LAK on r2SCAN geometries run on amorphous InGaZnO_x (In/Ga/Zn molar ratio 1/2/1), O atom (bonded to 1 In and 3 Ga; 2.64 Å from the defect) at interstitial H (charge +1; as a hydroxyl; nearest metals Ga at 2.3 Å, In at 2.6 Å, Ga at 2.8 Å, Ga at 2.8 Å and Ga at 2.9 Å) (remark: such values missed their lab check; a learned potential made the glass) finished: quadrupole coupling C_Q of ¹⁷O = 1.94 MHz